Calculated properties

r2SCAN+U gives Sr2Co(SeO3)3 (P-1, triclinic) a mean Bader basin volume (Sr) of 17.1 Å³, a mean Bader basin volume (Co) of 9.6 Å³, a mean Bader basin volume (Se) of 16.1 Å³ and a mean Bader basin volume (O) of 15.0 Å³.
DFT-r2SCAN predicts that Sr3Ni4Ir2 (C2/m) has a mean Bader basin volume (Sr) of 19.1 Å³, a mean Bader basin volume (Ni) of 17.0 Å³ and a mean Bader basin volume (Ir) of 27.5 Å³.